Computed values

InGaAlP3 in Cm, -1% uniaxial strain along [010] by GGA-PBEsol -> first-shell In bond distance (max.) 2.543 Å, mean transverse strain ε_trans 0.257 %
In3TeSeS in Cm, at 4.5 GPa by r2SCAN+D3(BJ) -> first-shell In bond distance (max.) 2.774 Å, relative volume change -12.54 %
In2AlGaAs4 in #6, +2.25% biaxial strain in the (010) plane by GGA-PBE -> first-shell In bond distance (max.) 2.712 Å, relative change in the (010) interplanar spacing -1.325 %
In3Al2As2Sb3 in Imm2, -3% uniaxial strain along [001] by GGA-PBE -> first-shell In bond distance (max.) 2.821 Å, mean transverse strain ε_trans 1.019 %
InB3N3Sb in #25, at 4 GPa by PBE+D3(BJ) -> first-shell In bond distance (max.) 2.238 Å, relative volume change -16.49 %
LaCu2InO4 in #12, +1% biaxial strain in the (001) plane by GGA-PBE -> first-shell In bond distance (max.) 2.305 Å, relative change in the (001) interplanar spacing -1.206 %
YInSc2Al2N6 in C2, -0.8% uniaxial strain along [010] by GGA-PBE -> first-shell In bond distance (max.) 2.372 Å, mean transverse strain ε_trans 0.198 %
YSc2InN4 in #10, -0.5% uniaxial strain along [001] by GGA-PBE -> first-shell In bond distance (max.) 2.411 Å, mean transverse strain ε_trans 0.111 %
InAuO in #67, -1.5% biaxial strain in the (001) plane by GGA-PBE -> first-shell In bond distance (max.) 2.390 Å, relative change in the (001) interplanar spacing 2.634 %
In2Ga2PSb3 in #38, +0.8% biaxial strain in the (001) plane by GGA-PBEsol -> first-shell In bond distance (max.) 2.834 Å, relative change in the (001) interplanar spacing -0.821 %
InGaP2 in Pmn21, -1% uniaxial strain along [100] by GGA-PBEsol -> first-shell In bond distance (max.) 2.544 Å, mean transverse strain ε_trans 0.248 %
Sc8AlInN10 in #10, +3% biaxial strain in the (001) plane by LDA -> first-shell In bond distance (max.) 2.288 Å, relative change in the (001) interplanar spacing -1.474 %
InAgO in Pma2, -0.8% uniaxial strain along [010] by rev-vdW-DF2 -> first-shell In bond distance (max.) 2.176 Å, mean transverse strain ε_trans 0.378 %
In2GeSiO7 in #8, -0.75% biaxial strain in the (100) plane by GGA-PBE -> first-shell In bond distance (max.) 2.297 Å, relative change in the (100) interplanar spacing 0.732 %
InGaBSb3 in #8, +1% uniaxial strain along [010] by GGA-PBE -> first-shell In bond distance (max.) 2.864 Å, mean transverse strain ε_trans -0.197 %
Sr4AuInN2 in #38, +3.6% uniaxial strain along [100] by GGA-PBEsol -> first-shell In bond distance (max.) 2.958 Å, mean transverse strain ε_trans -0.936 %